Relaxed structures from a DFT study of RuCp2 adsorbed on TiN(111), with a full layer of F in the places of the next N

They can include metastable forms and reference structures, such as a clean host or a free molecule. Learned potentials proposed many of the starting structures, and made any amorphous part.

A slab (C10F12H10N36O12RuTi48), relaxed in vdW-DF2 with the first 48 atoms held:
129
Lattice="10.6041 0 0 -5.3021 9.1834 0 0 0 30.744" pbc="T T F"
O 1.768 0 5.124
O 7.069 0 5.124
O -0.883 1.531 5.124
O 4.418 1.531 5.124
O 1.768 3.061 5.124
O 7.069 3.061 5.124
O -0.883 4.592 5.124
O 4.418 4.592 5.124
O -3.535 6.122 5.124
O 1.768 6.122 5.124
O -0.883 7.653 5.124
O 4.418 7.653 5.124
Ti 3.534 0 6.098
Ti 8.837 0 6.098
Ti 0.883 1.531 6.098
Ti 6.186 1.531 6.098
Ti -1.768 3.061 6.098
Ti 3.534 3.061 6.098
Ti 0.883 4.592 6.098
Ti 6.186 4.592 6.098
Ti -1.768 6.122 6.098
Ti 3.534 6.122 6.098
Ti -4.418 7.653 6.098
Ti 0.883 7.653 6.098
N 0 0 7.348
N 5.302 0 7.348
N 2.651 1.531 7.348
N 7.953 1.531 7.348
N 0 3.061 7.348
N 5.302 3.061 7.348
N -2.651 4.592 7.348
N 2.651 4.592 7.348
N 0 6.122 7.348
N 5.302 6.122 7.348
N -2.651 7.653 7.348
N 2.651 7.653 7.348
Ti 1.768 0 8.597
Ti 7.069 0 8.597
Ti -0.883 1.531 8.597
Ti 4.418 1.531 8.597
Ti 1.768 3.061 8.597
Ti 7.069 3.061 8.597
Ti -0.883 4.592 8.597
Ti 4.418 4.592 8.597
Ti -3.535 6.122 8.597
Ti 1.768 6.122 8.597
Ti -0.883 7.653 8.597
Ti 4.418 7.653 8.597
N 3.534 0.004 9.861
N 8.837 0 9.856
N 0.888 1.531 9.861
N 6.187 1.534 9.868
N -1.769 3.065 9.861
N 3.535 3.062 9.856
N 0.886 4.595 9.868
N 6.19 4.593 9.861
N -1.767 6.123 9.856
N 3.533 6.127 9.861
N -4.417 7.656 9.868
N 0.888 7.654 9.861
Ti 10.593 0.01 11.137
Ti 2.657 1.541 11.139
Ti 7.967 1.526 11.137
Ti -0.006 3.052 11.132
Ti 5.292 3.072 11.136
Ti -2.645 4.602 11.139
Ti 2.665 4.588 11.137
Ti -0.01 6.133 11.137
Ti 5.296 6.113 11.135
Ti -2.637 7.649 11.136
Ti 2.657 7.663 11.14
Ti -0.006 9.174 11.134
N 1.771 0.005 12.408
N 4.412 1.534 12.391
N 9.719 1.528 12.352
N 1.774 3.058 12.391
N 7.072 3.067 12.408
N -0.891 4.596 12.391
N 4.417 4.591 12.354
N -3.529 6.118 12.391
N 1.771 6.129 12.409
N -0.884 7.652 12.354
N 4.412 7.657 12.393
N 1.774 9.18 12.393
Ti 8.855 0.03 13.5
Ti 0.842 1.549 13.496
Ti 6.174 1.516 13.497
Ti -1.731 3.035 13.496
Ti 3.555 3.091 13.497
Ti 0.873 4.575 13.494
Ti 6.144 4.609 13.501
Ti 3.57 6.097 13.501
Ti -1.752 6.155 13.496
Ti 6.177 7.636 13.496
Ti 0.843 7.671 13.501
Ti -1.732 9.156 13.501
F 2.651 1.533 14.719
F -2.649 4.593 14.719
F 2.653 7.656 14.726
F 5.309 0.011 14.81
F 7.943 1.54 14.778
F 0.005 3.071 14.803
F 5.313 3.057 14.778
F 2.642 4.598 14.778
F 0.009 6.117 14.779
F 5.308 6.134 14.809
F -2.661 7.66 14.778
F -5.289 9.18 14.779
H 2.285 3.238 16.865
H -1.042 5.106 16.871
H 0.972 0.867 16.98
H 8.233 2.744 16.971
C 1.287 1.464 17.821
C 1.983 2.719 17.76
C 8.574 3.321 17.815
C -1.328 4.573 17.762
Ru -0.004 3.052 18.775
C 2.223 3.159 19.105
C -1.084 5.002 19.11
C 1.095 1.131 19.204
C 8.386 2.977 19.197
H 2.739 4.061 19.392
H -0.589 5.914 19.403
H 0.616 0.241 19.58
H 7.879 2.101 19.566
C 1.674 2.178 19.998
C -1.634 4.016 19.997
H 1.705 2.214 21.075
H -1.624 4.057 21.074
